| Crystal | Symmetry | System | Method | Remark | Result |
|---|---|---|---|---|---|
| interstitial H in amorphous Ga-Zn oxide (Ga:Zn = 1:5) | - | mean over sites | HISS + transition-state theory with r²SCAN prefactors | a learned potential made the glass; not checked against measurements | lg(k/s⁻¹) of the lowest-barrier H⁺ hop to a different O at 100 °C, charge state +1 2.7; lg(k/s⁻¹) of the lowest-barrier H⁺ hop to a different O at 250 °C, charge state +1 5.6; lg(k/s⁻¹) of the lowest-barrier H⁺ hop to a different O at 400 °C, charge state +1 7.2 |
| a-InGaZnO (In:Ga:Zn = 4:1:1) with one O atom replaced by N | - | O site originally coordinated by Ga (1.98 Å) and three In (2.11, 2.23, 2.43 Å), E_F at the CBM, referenced to ½N₂ and ½O₂ | HSE06 (relaxed in HSE06) | a learned potential made the glass; not checked against measurements, and a related check on crystals missed; one site in one model | formation energy in charge state +1 5.67 eV; formation energy in charge state 0 5.11 eV; formation energy in charge state -1 4.37 eV |
| IGZO | P2/m | Si–vacancy complex (Si_Ga–V_O), with an ordered cation distribution, O site with local environment 2 Ga + 2 Zn, mean neighbour distance 1.99 Å, net spin moment 1 μB when the charge is +2 and 0 μB when it is +1, in a metastable geometry when it is +2 | HISS | one charge is never the lowest (negative U); the pair isn't bound at some charges; such barriers missed their lab check, and real ones can be far lower | classical activation energy for electron capture at charge +2, from the CC diagram 0.03 eV; ΔE_b for e⁻ capture (Marcus), initial charge state +2 0.01 eV; classical hole capture barrier at charge +1 from the configuration coordinate diagram 0.16 eV; non-radiative hole-capture barrier by Marcus theory, starting from charge state +1 0.17 eV |
| one Ar atom on free-standing monolayer 1H-MoS2 with one S vacancy in the upper face | - | - | rev-vdW-DF2 on r²SCAN+rVV10 geometries | r2SCAN+rVV10 missed its lab check on the few such cases measured | adsorption energy (in its physisorption well on the upper side, negative if bound) -0.135 eV |
| [In(H₂O)₆]³⁺ + CH₅N ⇌ [In(CH₅N)(H₂O)₅]³⁺ + H₂O in water | - | ligand, in any protonation state: methylamine | ωB97M-V/C-PCM//B3LYP-D4 with no outer waters | the same calculation in ωB97M-V/SMD missed its lab check | decadic logarithm of the complexation constant at 25 °C 9.1 |
| wurtzite GaN with Ca on 16.7% of the cation sites and Sn on 16.7% of the cation sites | - | stress-free, one quasi-random Ga32Ca8Sn8N48 cell | r²SCAN+rVV10 | - | density ρ 5.623 g/cm3; effective IR-active phonon frequency for E ⊥ c 489 cm^-1; effective polar phonon frequency (∥ c) 448 cm^-1 |
| reaction Co(acac)3(g) + SiCl4(g) + 7/2 H2(g) → CoSi(s) + 6 C2H4(g) + 3 CO2(g) + 4 HCl(g) | - | acac: acetylacetonate | r²SCAN+rVV10//rev-vdW-DF2 | this method missed its lab check, putting depositions too far uphill | reaction energy without zero-point or thermal corrections 7.11 eV; reaction free energy ΔG(T = 200 °C, p_i = 1 bar for each gas) 0.93 eV; reaction free energy ΔG(T = 300 °C, p_i = 1 bar for each gas) -0.29 eV; reaction free energy ΔG(T = 400 °C, p_i = 1 bar for each gas) -1.49 eV |
| gas-phase dissociative ionization e⁻ + InMe2(NHMe) → InMe2⁺ + NHMe + 2 e⁻ | - | - | B2GP-PLYP-D3(BJ)//ωB97X-D3(BJ) | not checked against measurements | thermochemical threshold E_th(0 K) 8.73 eV |
| monoclinic ZrO2(010) between TiN(001) electrodes with 5.5 more O per nm² | - | O atom (bonded to 1 H at 0.97 Å, 1 Ti at 2.06 Å and 1 Zr at 2.12 Å; bonded to the added H; 1.9 Å into the monoclinic ZrO2(010) from the electrode's outer plane) at interstitial H (2.0 Å into the monoclinic ZrO2(010) from the electrode's outer plane) in a stack | PBEsol ΔSCF on r²SCAN geometries | atoms' shifts narrowly missed their lab check; one small model of the interface; the oxide's binding energies are probably too high | BE(O 1s) from the Fermi level after calibration against a single measured line 531.61 eV |
| β-Si3N4 | P63/m | interstitial Ta, charge 0, spin 1/2, about S6 symmetry, nucleus: Si with 4 N at 1.73 to 1.74 Å, 5.76 Å from the atom with the most spin, mean of 6 alike | r²SCAN on HSE06 geometries | the isotropic part lacks core polarization | isotropic hyperfine interaction with the ²⁹Si nucleus 0.61 MHz; axial component b of the ²⁹Si hyperfine tensor (A∥ = a + 2b) -0.09 MHz |
| bare Si(100), with buckled dimers (p(2×2)) versus amorphous Si3N4 with 4.3 NH2 and 4.3 NH per nm² | - | initial uptake of SiH4 with no inhibitor, at 10 Pa precursor | transition-state theory on optB88-vdW//r²SCAN+rVV10 (no better than guessing on published processes) | r2SCAN+rVV10 missed its lab check on sticking probabilities; first steps on ideal surfaces, not a film's selectivity; one patch of a glass that a learned potential made; the slab has a lower form; this approach missed its lab check on selectivity; uptake on Si3N4 may be too low | log10 of the ratio of the uptake rate on bare Si to that on Si₃N₄ at 400 °C 9.7; log10 of the ratio of the uptake rate on bare Si to that on Si₃N₄ at 500 °C 8.4 |
| amorphous Al₂O₃ with 7.2 OH per 100 Å² of surface | - | reaction AlMe3 → AlMe2* + Me* (AlMe3 = trimethylaluminium) at a full inhibitor layer of bis(dimethylamino)dimethylsilane (bound by SiMe2(NMe2)2 + H* → SiC4H12N* + C2H7N; 1.8 per nm²), less one molecule per cell,, at a gas pressure of 10 Pa, in a 1.11 nm² simulation cell | transition-state theory on r²SCAN+rVV10 | not checked against measurements; one patch of a glass that a learned potential made; the product can fall back, so it assumes a further step that takes 1 s; the slab has a lower form; with estimated vibrations | log10(r_net / s⁻¹) per site at 150 °C, competing reactions neglected 0.6; log10(r_net / s⁻¹) per site at 250 °C, competing reactions neglected 0.4; log10(r_net / s⁻¹) per site at 350 °C, competing reactions neglected -0.5 |
| sublimation Zn2(C5Me5)2(s) → Zn2(C5Me5)2(g) | - | molecular crystal, space group P1̄, Z = 2 in the primitive cell | rev-vdW-DF2 | this method missed its lab check on differences between like compounds; probably too high, as the crystal has no thermal expansion or disorder; a very soft mode may overstate the entropy and pressure | molar entropy of sublimation at T = 298 K and p = 1 bar 256 J/(mol K) |
| amorphous In2O3 | - | H atom (of a hydroxyl; nearest O at 0.970 and 2.29 Å; its O has In at 2.23 Å (which has 6 O), In at 2.32 Å (6 O), In at 2.33 Å (6 O)) at interstitial H (charge +1; as a hydroxyl; nearest metals In at 2.5 Å, In at 2.6 Å, In at 2.7 Å, In at 2.8 Å and In at 3.0 Å) | r2SCAN | such values missed their lab check, which had only other elements; a learned potential made the glass | quadrupolar coupling C_Q(²H) 0.290 MHz; asymmetry parameter η of the electric field gradient tensor 0.03 |
| free pair of neutral yttrium and lanthanum atoms | - | energy: CM frame, scattering: classical, potential: repulsive part, state: lowest found | scalar-relativistic CCSD(T) | not checked against measurements | transport cross-section σ_tr at E = 100 eV 5.80 Å²; transport cross-section σ_tr at E = 300 eV 3.61 Å²; transport cross-section σ_tr at E = 1000 eV 1.93 Å² |
| monoclinic hafnia | - | F–F complex (F_O–Fᵢ), charge -1, spin 1/2, on the O site with 3 Hf at a mean 2.08 Å, about C1 symmetry, nucleus: F with 3 Hf at 2.18 to 2.30 Å, 1 F at 2.23 Å and 1 O at 2.39 Å, part of the defect, 2.3 Å from the atom with the most spin | r²SCAN on HSE06 geometries | in a test radical the isotropic part was over 25% off the all-electron value | ¹⁹F isotropic hyperfine interaction A_iso 8.82 MHz; anisotropic ¹⁹F hyperfine constant b (A∥ = a + 2b) 5.29 MHz |
| α-quartz SiO2 | P3221 | Ag on Si's site | r²SCAN with HSE06 band edges | an unsure finite-size correction | zero-phonon line (ZPL) for hole capture at q = -2 4.69 eV; lattice reorganization energy λ (h⁺ capture, initial q = -2) 0.88 eV; average phonon energy for hole capture in charge state -2 89 meV; S (Huang–Rhys, lower bound) for h⁺ capture at q = -2 9.9; classical hole capture barrier (q = -2) 4.15 eV; luminescence band width at room temperature for capture of a hole by the defect with charge -2 0.68 eV |
| cubic boron nitride | - | Cl dopant on a N site, q = +2, no scattering by free electrons or holes | r²SCAN + T-matrix and Boltzmann transport | this method missed its lab check on dopants that give free carriers; the defect's scattering is probably a little low | defect concentration n_d that lowers κ_L by 10% at room temperature 6.6e+18 per cm³; defect concentration n_d that lowers κ_L by 50% at room temperature 1.2e+20 per cm³ |
| the reaction CHOH* → CH* + OH* on Co/Si-terminated CoSi2(110) | - | - | harmonic transition-state theory on rev-vdW-DF2 | this method missed its lab check on barriers | log10(k_f/s⁻¹) at 200 °C 6.3; log10(k_f/s⁻¹) at 300 °C 7.4; log10(k_f/s⁻¹) at 400 °C 8.2; 300 °C reverse rate constant per site at unit coverages, log10(k/s⁻¹) -4.2 |
| HCOOH(ads) → COOH(ads) + H(ads) on the Ir(211) surface | - | - | rev-vdW-DF2 | not checked against measurements | energy change of the surface reaction, each species adsorbed on its own -1.01 eV |
| Mo native oxide, modeled as a-MoO₃ with 4.1 OH/nm² | - | reaction O-H* + MoO2(acac)2 → O-MoO(OH)(acac)2* (MoO2(acac)2 = bis(acetylacetonato)dioxomolybdenum), at a gas pressure of 10 Pa, in a 1.46 nm² simulation cell | transition-state theory on optB88-vdW//r²SCAN+rVV10 | r2SCAN+rVV10 missed its lab check on sticking probabilities; an upper limit; from a constrained structure, not a true saddle; one patch of a glass that a learned potential made; the product can fall back, so it assumes a further step that takes 1 s; with estimated vibrations | log10(r_net / s⁻¹) per site at 150 °C, competing reactions neglected -13.8; log10(r_net / s⁻¹) per site at 250 °C, competing reactions neglected -11.5; log10(r_net / s⁻¹) per site at 350 °C, competing reactions neglected -10.3; log10(r_net / s⁻¹) per site at 450 °C, competing reactions neglected -11.1 |
| aqueous cleavage of the Si-O bond of Si(OH)-O at a bridgehead of the cage Si(OSiH2O)3SiH (a cluster model of SiO2) by F⁻ | - | 3 added explicit waters, c(etchant) = 1 mol/L, along the associative path | ωB97M-V/SMD//B3LYP-D4 | this method missed its lab check | Gibbs free energy of activation ΔG‡ at 25 °C for the greatest climb from the reactants or any previously reached minimum 55.8 kJ/mol; log₁₀(k_TST/s⁻¹) per bond (25 °C, [etchant] = 1 M) 3.0; per-bond log_10(k_TST/L mol⁻¹ s⁻¹) at 25 °C in the dilute limit 3.0 |
| tetragonal P4mm KNbO₃(001) slab between two TiN(001) contacts held at the same potential | - | 17 cation planes thick, ending in NbO2, rock-salt TiN strained to fit the film, abrupt single-domain model, planes counted from the interface that the polarization points away from | r²SCAN+rVV10 | not checked against measurements; the electrode is strained by up to 6.0% | local density of states at the Fermi energy in cation plane 13 0.51 per eV per cation; local density of states at the Fermi energy in cation plane 14 0.0077 per eV per cation; local density of states at the Fermi energy in cation plane 15 0.59 per eV per cation; local density of states at the Fermi energy in cation plane 16 0.0078 per eV per cation; local density of states at the Fermi energy in cation plane 17 0.52 per eV per cation |
| 4H-SiC | P63mc | Ir on Si's site, on the hexagonal site of Si, net spin 2 μB at charge -1 and 3 μB at charge -2 | r2SCAN | such barriers missed their lab check, and real ones can be far lower | classical activation energy for electron capture at charge -1, from the CC diagram 0.01 eV; ΔE_b for e⁻ capture (Marcus), initial charge state -1 0.01 eV |